Calculated properties

| formula | space group | system | method | remark | result |
|---|---|---|---|---|---|
| wurtzite CoO(0001) with 5.7 bridging OH per nm² (a model of cobalt's native oxide) | - | reaction [C4H9S]* + Ru(EtCp)2 → EtCp* + [C4H9S]Ru(EtCp) (Ru(EtCp)2 = bis(ethylcyclopentadienyl)ruthenium) at a full inhibitor layer of butanethiol (bound by BuSH + OH* → C4H9S* + H2O; 5.7 per nm²), 1.40 nm² cell | optB88-vdW//r2SCAN+rVV10 | not checked against measurements; a structure isn't fully relaxed; from a constrained structure, not a true saddle; this method nearly closes the oxide's gap | transition-state energy relative to the separated reactants 9.17 eV; ETS − EIS, with the adsorbed state as initial state (IS) 9.86 eV |
| tetragonal rutile SnO2 | - | silver at an interstitial site (Ag(i)) | r2SCAN with HSE06 band edges | a lower state may be missing; a further charge may be stable | most positive thermodynamically stable charge state 3 e; q_min (lowest stable charge state) 0.00 e |
| AlPt | P213 | substrate-free layer, 2.93 nm thick, parallel to the (100) plane, 24 atomic layers, both faces Al/Pt-terminated and cut 0.92 Å above the next Al/Pt layer, 300 K, current along the less conductive in-plane <100> axis | PBEsol + non-self-consistent spin-orbit coupling on rescaled r2SCAN geometries | not checked against measurements | width-normalized ballistic conductance 6.04 G₀/nm; G_ballistic/A 0.160 ×10¹⁵ S/m²; area-normalized ballistic conductance relative to bulk 0.811; (σ/τ)/(σ/τ)_bulk at equal constant τ 0.825 |
| gas-phase dissociative electron attachment e⁻ + RhCp(CO)(py) → Rh(CO)(py)⁻ (rearranged) + Cp | - | py: pyridine | B2GP-PLYP-D3(BJ)//ωB97X-D3(BJ) | not checked against measurements | Eth (thermochemical, 0 K) 1.53 eV |
| amorphous In-Ga-Zn-O (In:Ga:Zn = 1:1:4) | - | Zn atom (bonded to 4 O; 2.46 Å from the defect) at interstitial H (charge -1; as H on metal; nearest metals Ga at 1.5 Å, Ga at 2.3 Å, Zn at 2.5 Å, Zn at 3.0 Å and Ga at 3.1 Å) | LAK on r2SCAN geometries | such values missed their lab check; a learned potential made the glass; usually not the lowest form at this charge | QCC C_Q for Zn-67 -23.0 MHz |
| amorphous InGaZnO4 (cooled at 270 K/ps) | - | Ga atom (bonded to 4 O; 3.79 Å from the defect) at an O vacancy holding one H (charge -1; as H on metal; the missing O was bonded to 2 In, 1 Ga and 1 Zn; nearest metals In at 1.9 Å, Ga at 1.9 Å, Zn at 2.0 Å, In at 2.7 Å and Ga at 3.6 Å) | r2SCAN | such values missed their lab check; a learned potential made the glass; it may ionize in a larger cell; metals trap two of the electrons, and in HSE06 such forms are almost never as stable as charge +1 | ⁷¹Ga NMR quadrupolar coupling parameter C_Q -16.0 MHz; EFG asymmetry parameter η 0.70 |
| clean Si0.75Ge0.25(001)-2×1, strained to the lattice of Si (−1.0%) | - | reaction GeH4(g) → GeH3* + H* (dissociative adsorption) at the two atoms of one dimer (bare Si and bare Si), 2.36 nm² cell | RPBE//r2SCAN+rVV10 | not checked against measurements; one random arrangement of the alloy | binding energy before reaction (negative if bound) 0.01 eV; overall reaction energy, from the separated reactants to the product -1.72 eV |
| H adatom on Ir(111) precovered with 7.8 Si atoms per nm² | - | 1.03 nm² cell | optB88-vdW//rev-vdW-DF2 | the same calculation in rev-vdW-DF2 missed its lab check on clean surfaces | ΔEf (vs. H2(g)) -0.44 eV; ΔΔE_ads vs. clean surface (positive = weaker binding) 0.03 eV |
| GaN(0001) covered by 3/4 ML NH2 + 1/4 ML NH3 at Ga atop sites | - | band of the scissor of NH2 bonded to Ga (mixed with the antisymmetric deformation of NH3 bonded to Ga; the 2nd highest in wavenumber of 4 such; 3 modes per cell), 1.0 nm² cell | rev-vdW-DF2 | not checked against measurements; the slab has an unscreened polarization field | infrared band strength per cell for out-of-plane polarisation 1.9 km/mol |
| dissociation of adsorbed N2 into 2 N adatoms on Ru(0001) with NH preadsorbed at 9.8 nm⁻² | - | 1.02 nm² cell | harmonic transition-state theory on optB88-vdW//rev-vdW-DF2 | the same calculation in rev-vdW-DF2 missed its lab check on clean surfaces' barriers; the layer rearranges into a higher form than its reference, and a lower one may exist; the barrier may be too high, as the path starts above the reactants' lowest state | log10 of the forward rate constant in s⁻¹ at 200 °C -15.0; log10 of the forward rate constant in s⁻¹ at 300 °C -10.3; log10 of the forward rate constant in s⁻¹ at 400 °C -7.0 |
| single Mn adatom on θ-TaN(0001), with a full layer of NH in the places of the next N | - | - | RPBE | the same calculation in r2SCAN+rVV10 missed its lab check on metal adatoms; an idealized termination | Eb of the adatom relative to the free atom (negative = bound) -1.761 eV |
| amorphous In-Zn-O with In:Zn = 5:1 | - | In atom (bonded to 5 O at 2.04 to 2.27 Å), defect-free, quenched sample 1 | HSE06 on r2SCAN geometries | such values missed their lab check, which had only other elements; a learned potential made the glass | QCC C_Q for In-115 290 MHz |
| gas-phase oxidative addition Mo(CH2CHCH2)Cp(CO) + HCl → MoH(CH2CHCH2)CpCl(CO) | - | - | transition-state theory with Eckart tunneling on r2SCAN-D4//ωB97X-D3(BJ) | the same calculation in ωB97M-V missed its lab check on rates; part of the path wasn't followed, so the barrier may be higher; overstated, as the saddle lies below the reactants; may be far slower at low pressure | log10(k∞/cm³ molecule⁻¹ s⁻¹) at 100 °C -9.4; log10(k∞/cm³ molecule⁻¹ s⁻¹) at 200 °C -9.4; log10(k∞/cm³ molecule⁻¹ s⁻¹) at 300 °C -9.4; log10(k∞/cm³ molecule⁻¹ s⁻¹) at 400 °C -9.6 |
| gaseous Ta(NtBu)(NEtMe)3 | - | name: (tert-butylimido)tris(ethylmethylamido)tantalum (TBTEMT) | PBE0-D3(BJ)//ωB97X-D3(BJ) | not checked against measurements | VIE 7.03 eV; adiabatic ionization energy 6.70 eV |
| Zn and Ti co-doped wurtzite GaN (4.17% and 4.17% of cation sites, respectively) | - | stress-free, one quasi-random Ga44Zn2Ti2N48 cell, uniform polarization reversal through the layered hexagonal structure | r2SCAN+rVV10 | not checked against measurements | switching barrier Eb 436.1 meV per formula unit; relative energy of the reversed state (initial state = 0, dopants not redistributed) 0.8 meV per formula unit; Psp (half the switching charge along c) 133.3 μC cm⁻² |
| amorphous SiO2 with a methylated surface, used as a model of SiOCH, having 2.8 Si-CH3 and 1.4 OH per square nanometer | - | reaction O-H* + Ru(EtCp)2 → O-Ru(EtCp)* + EtCpH (Ru(EtCp)2 = bis(ethylcyclopentadienyl)ruthenium) at a full inhibitor layer of (dimethylamino)trimethylsilane (bound by SiMe3(NMe2) + H* → SiC3H9* + C2H7N; 0.7 per nm²), 1.45 nm² cell | r2SCAN+rVV10 | one patch of a glass that a learned potential made; the slab may have a lower form | transition-state Bader charge of the reacting O atom -1.44 e; transition-state Bader charge of the reacting H atom 0.42 e; transition-state Bader charge of the reacting Ru atom 0.81 e; transition-state Bader charge of the reacting C atom -0.18 e |
| Al–I bond cleavage in Al(CH3CH(CH2)CH3)2I* to give Al(CH3CH(CH2)CH3)2* and I* on the Al-terminated (110) surface of Al3Ti | - | - | harmonic transition-state theory on rev-vdW-DF2 | this method missed its lab check on barriers; no saddle, as the path falls straight to the products; further bonds break past the saddle | log10 of the forward rate constant in s⁻¹ at 200 °C 13.0; log10 of the forward rate constant in s⁻¹ at 300 °C 13.1; log10 of the forward rate constant in s⁻¹ at 400 °C 13.1; log10 kb (s⁻¹ per site, unit coverages) at 300 °C 10.9; log10 of the reaction probability per incident gas molecule at 300 °C 0.0 |
| tetragonal (P42/nmc) ZrO2 with N on 3.12% of the anion sites and F on 3.12% of the anion sites | - | stress-free, Zr32O60N2F2 cell | r2SCAN+rVV10 | - | crystal volume per cation-sublattice site 33.77 Å³ |
| bixbyite In2O3 | Ia-3 | substitutional scandium impurity at the indium site (Sc(In)), charge +1, spin 1/2, on the In site with 6 O at a mean 2.19 Å, about C1 symmetry, nucleus: Sc with 6 O at 2.06 to 2.21 Å, part of the defect, 2.19 Å from the atom with the most spin | DD-PBE0 on HSE06 geometries | not checked against measurements | CQ(⁴⁵Sc) -21.4 MHz |
| V + Ru system (two neutral atoms in free space) | - | lowest electronic state found, spin-unrestricted | scalar-relativistic r2SCAN | - | net number of unpaired electrons at 1.2 Å 1; net number of unpaired electrons at 1.3 Å 1; net number of unpaired electrons at 1.4 Å 1; net number of unpaired electrons at 1.5 Å 1; net number of unpaired electrons at 1.6 Å 1 |
| reactant complex of the gas-phase reaction HfCpCl3 + C6H5OH → Hf(OC6H5)Cl3 + CpH | - | singlet; second reactant: a molecular model of a phenolic hydroxyl; surface modeled: an oxidised carbon mask, or a resist | ωB97M-V//ωB97X-D3(BJ) | not checked against measurements | relative enthalpy at 298 K (vs. separated reactants) -39.2 kJ mol⁻¹ |
| hexagonal La2O3 | P-3m1 | Ag on La's site | r2SCAN | - | nearest-neighbour Ag–O distance, charge state +2 1.99 angstrom; distance of the Ag atom from the lattice site, charge +2 0.99 angstrom; nearest-neighbour Ag–O distance, charge state 0 1.98 angstrom; distance of the Ag atom from the lattice site, charge 0 1.03 angstrom; nearest-neighbour Ag–O distance, charge state -2 2.30 angstrom; distance of the Ag atom from the lattice site, charge -2 0.34 angstrom |
| polar orthorhombic (Pca21) Hf0.5Zr0.5O2 with Lu on 12.5% of the cation sites and compensating vacancies on 3.12% of the O sites | - | stress-free, one quasi-random Hf14Zr14Lu4O62 cell, single domain, axis 1 the long one and 3 along the polarization as counted from fluorite | HSE06 | not checked against measurements | piezoelectric charge constant d31 1.5 pm/V; piezoelectric charge constant d32 -2.9 pm/V; piezoelectric charge constant d15 3.1 pm/V; piezoelectric charge constant d24 8.9 pm/V |
| NbN | P-6m2 | cobalt diffusion by exchange with a vacancy, on Nb's site, paired with a vacancy of Nb | optB86b-vdW on r2SCAN geometries | not checked against measurements | impurity–vacancy binding energy (positive if attractive) 0.78 eV |
| Si–Si bond oxidation in SiH2(OH)-Si(OH)3 (Si cluster model) by aqueous HO2⁻ | - | 3 further explicit waters, etchant at 1 mol/L, multistep oxidation | ωB97M-V/SMD//B3LYP-D4 | this method missed its lab check | gas-phase electronic term ΔE‡_gas of the Gibbs energy of activation at 25 °C 85.2 kJ mol⁻¹; ΔΔG‡_solv (continuum model, 25 °C) -49.4 kJ mol⁻¹; vibrational zero-point term in the activation Gibbs energy at T = 25 °C -5.4 kJ mol⁻¹; thermal enthalpy term in the activation free energy at 25 °C -0.3 kJ mol⁻¹; −TΔS contribution to ΔG‡ at 25 °C 2.8 kJ mol⁻¹ |
| clean Co(0001) | - | ordered monolayer of the sulfonic acid C12H26O3S (R-SO3H → RSO3* + ½ H2, R = dodecyl), 3.81 molecules per nm², 1 per cell | BEEF-vdW on rev-vdW-DF2 geometries | this kind of calculation missed its lab check; such changes were mostly too negative | work function shift relative to the uncoated surface -0.36 eV |
| amorphous In-Ga-O with In:Ga = 3:1 | - | O atom (bonded to 2 In and 1 Ga; to 3 In and 1 Ga without the defect; 2.63 Å from the defect) at an O vacancy holding one H (charge -1; as H on metal; the missing O was bonded to 2 In and 2 Ga; nearest metals Ga at 2.0 Å, In at 2.2 Å, In at 2.4 Å, Ga at 2.5 Å and Ga at 3.3 Å) | r2SCAN | such values missed their lab check; a learned potential made the glass; it may ionize in a larger cell; metals trap two of the electrons, and in HSE06 such forms are almost never as stable as charge +1; includes a lasting rearrangement of the glass | oxygen-17 quadrupolar coupling C_Q -3.34 MHz; EFG asymmetry parameter η 0.39 |
| diamond cubic Si | Fd-3m | Bi on Si's site next to Ge on Si's site, charge +1, atom: Si with 3 Si at 2.34 Å and 1 Bi at 2.62 Å, 2.6 Å from the defect | HSE06 ΔSCF on r2SCAN geometries | such values missed their lab check; one k-point can split like atoms by about 0.3 eV; the frozen core may make Si's shifts 10 to 20% too large | EB(Si 2p) − EB(Si 2p, perfect crystal) 0.51 eV |
| amorphous-phase Ga2O3 | - | reaction Ga-O + H2O → Ga-OH + H-O of one molecule with one Ga-O bond, at one 1.84 Å bond picked as typical, with the attacked Ga bonded to 4 O, and the leaving O to 3 Ga at angles of 114° and 114° to the bond | PBE0-D3(BJ) on r2SCAN+rVV10 geometries | a learned potential made the glass; the attacked bond doesn't fully break | calculated band gap Eg at Γ for the transition structure 4.46 eV; calculated Eg(Γ) of the product cell 4.48 eV |
| O_i defect in amorphous In-Ga oxide, cation ratio In:Ga = 2:1 | - | at a site where it rests at charge 0 as a peroxide ion, with O bonded to Ga at 1.98 Å, In at 2.26 Å, and O bonded to In at 2.22 Å, In at 2.24 Å, Fermi level at the conduction band minimum, against ½O2 | DD-PBE0 | a learned potential made the glass; not checked against measurements, and a related check on crystals missed; a single hole may be bound too weakly; one site in one model | formation energy of the defect in the -1 charge state 0.29 eV |
| Rh_4 cluster on 1L-MoS2 | - | lowest form found, unreacted with the surface | rev-vdW-DF2 | the same calculation in r2SCAN+rVV10 missed its lab check | cluster binding energy per atom vs. separated adatoms on the surface (positive = bound) 0.69 eV; E_f/atom, referenced to the bulk metal 2.15 eV; average binding energy per atom of the supported cluster, free-atom reference (positive = bound) 3.97 eV; fragmentation energy into adsorbed clusters of 2 and 2 atoms 1.33 eV |
| CoSi2 | Fm-3m | glide by [100] on the (001) slip plane, between atomic planes 1.29 Å apart, under 3% compressive strain along the plane's normal, counting the work against that constant stress | LDA on r2SCAN geometries | not checked against measurements | unstable SFE with both in-plane and out-of-plane relaxation 2202 mJ/m² |